## rutile-type TiO2(110) slab with 2.6 HCl per nm² adsorbed on its originally bare surface, reaction HCl(g) → HCl(surface, split or whole), cell area 1.15 nm²
HSE06//r2SCAN+rVV10 results
remark: not checked against measurements; sensitive to the slab's thickness
integral reaction energy at this coverage, averaged from zero coverage: -1.05 eV
mean reaction energy between 1.7 nm⁻² and this coverage: -0.80 eV

## near-interface Si dangling bond with two O and one Si back-bonds at SiO2 on Si(111), 1.4 Å into the amorphous SiO2 from interface 1, total charge 0, reaction: Si• + NH3 → Si-NH2 + H
r2SCAN results
remark: one path at one site in one model; the released atom ends up bonded, not free; an end point may not be fully relaxed; not checked against measurements
formation energy of the initial state from the neutral dangling bond and gas-phase NH3: 0.00 eV

## loss of one F atom from adsorbed NiF2 to the Ni/Si-terminated NiSi(111) surface, leaving NiF* and F*
RPBE//rev-vdW-DF2 results
remark: the saddle has no imaginary mode on a rigid slab; the surface itself rearranges; the barrier may be too low, as DFT didn't follow the whole path
reaction barrier measured from the adsorbed reactant: 0.06 eV

## amorphous In-Zn oxide (In:Zn = 1:5), Zn atom (bonded to 3 O; to 4 O without the defect; 2.40 Å from the defect) at interstitial H (charge -1; as a hydroxyl; nearest metals Zn at 2.4 Å, Zn at 2.5 Å, Zn at 2.5 Å, Zn at 2.6 Å and Zn at 2.7 Å)
r2SCAN results
remark: such values missed their lab check; a learned potential made the glass; metals trap two of the electrons, and in HSE06 such forms are almost never as stable as charge +1; includes a lasting rearrangement of the glass
QCC C_Q for Zn-67: 9.4 MHz
EFG asymmetry parameter η: 0.08